Computed values

| formula | space group | case | method | remark | result |
|---|---|---|---|---|---|
| TaNi7As2 | I4/mmm | - | r²SCAN+rVV10 | - | electronic density of states near the Fermi level (within about 0.4 eV) 0.651 states/eV per atom |
| tetragonal AgF6Rb2Sc | I4/mmm, #139 | - | PBEsol | - | theoretical maximum bandgap in the neighbourhood of the Fermi energy 3.094 eV; theoretical energy of the lowest unoccupied state relative to the highest occupied state 3.094 eV |
| trigonal AgInSe2 | P3m1, #156 | - | PBEsol | - | lowest zone-centre optic mode frequency (negative when imaginary) 26.21 1/cm |
| orthorhombic Ag2F7K3 | Ccce, #68 | point defect Cu_Ag, substitution level 1/4 | PBEsol | doubtful | ΔE_sub -1.4 eV |
| cubic ordered CoSi0.5Ge1.5 | Pn-3m, #224 | - | r2SCAN | - | volume 14 Å3/atom |
| ullmannite-type IrSbSe | - | - | r2SCAN | - | optical transition energy (median) 3.723 eV |
| monoclinic AlGaIn2Se6 | C2/c, #15 | - | r²SCAN+D4+SOC | doubtful: it includes the strain energy of another functional's geometry | ΔH_f -0.7 eV per atom |
| orthorhombic Ta5W | Cmmm, #65 | (010) face, film thickness 13.8 Å | PBEsol | - | electronic density of states near the Fermi level (within about 0.2 eV) 1.205 states/eV per atom |
| trigonal S3Se3Sn2Ta | P3m1, #156 | point defect Se_Sn^0 (site 2 of 2), 36-atom host supercell, chemical potentials taken from the elemental phases | PET-OMat-S (machine-learned potential) | doubtful: it includes the strain energy of another functional's geometry | E_f 1.6 eV |
| tetragonal Cu4FeS4 | I-42m, #121 | point defect Co_Fe, substitution level 1/4 | r2SCAN | - | unit cell dimension a 5.322 Å; lattice constant c 10.54 Å; mean dopant–neighbour distance over the 4 closest atoms 2.281 Å; relative change in volume per atom -0.265 % |
| monoclinic AlO4V | P2/c, #13 | point defect Ge_Al, substitution level 1/4 | r2SCAN | - | net spin magnetization integrated over the cell 1 μ_B; maximum site-projected spin moment 0.704 μ_B |
| tetragonal Pt7Ti | I4/mmm, #139 | - | MACE-MPA-0 (machine-learned potential) | - | ΔH_f -0.5 eV per atom |
| tetragonal MgSbZr | I4/mmm, #139 | - | MS-B86bl | doubtful: it includes the strain energy of another functional's geometry | ΔH_f -0.5 eV per atom |
| Mg3HfPd4 | I4/mmm | neutral C interstitial, 32-atom cell | PBEsol | - | electronic density of states near the Fermi level (within about 0.4 eV) 0.475 states/eV per atom |
| Hf5Se4 | I4/m | I substituting for Se, 1 in 12 | r²SCAN+SOC | doubtful: it includes the strain energy of another functional's geometry | ΔE_sub 1.8 eV |
| tetragonal AlCsTe2 | I4/mcm, #140 | (100) face, film thickness 13.5 Å | HSE06 | - | average distance from each atom to its closest neighbor 2.884 Å; separation of the film's two opposite outermost atomic planes 11.97 Å; closest atom–atom distance 2.642 Å |